Simulation summary

Compound, Space group, lab value, Theory, Remark, Net magnetic moment [μB per atom]
CdAl2As2Te, Cmc21, -, r2SCAN, -, 0.00
SrGaPO, "R3m, no. 160", -, r2SCAN+rVV10, -, 0.00
HfZrC, "Imma, no. 74", -, r2SCAN, -, 0.00
breithauptite (nickel monoantimonide), "P63/mmc, no. 194", -, PBEsol, -, 0.00
HgCd3TeS3, "Cm, no. 8", -, r2SCAN+rVV10, -, 0.00
Y5GaS4, "I4/m, no. 87", -, r2SCAN, -, 0.00
ScSbS3, "R-3, no. 148", -, r2SCAN+rVV10, -, 0.00
CrAlB4, "P6/mmm, no. 191", -, r2SCAN, -, 0.00
PbSiTeO6, "P312, no. 149", -, r2SCAN, -, 0.00
antifluorite dicalcium stannide, -, -, r2SCAN+rVV10, -, 0.00
Dy5Al3O12, "Ia-3d, no. 230", -, r2SCAN, 4f moments left out, 0.00
Ra3GaN3, "Pnma, no. 62", -, r2SCAN, -, 0.00
pyrochlore Lu2V2O7, -, "saturation moment per atom 0.169 μB (pyrochlore, 4.2 K)", r2SCAN+U, -, 0.18
LiHgGaGeP4, I-4, -, r2SCAN+rVV10, -, 0.00
NiCuSi, "P63/mmc, no. 194", -, r2SCAN, -, 0.00
HgZn7Te8, F-43m, -, r2SCAN+rVV10, -, 0.00